At the PBEsol against the same mixture level, F3 Hg1 Tl1 in Pm-3m, cubic (compare: mixture) shows a PBEsol energy relative to the mixture of competing phases of 64 meV per atom.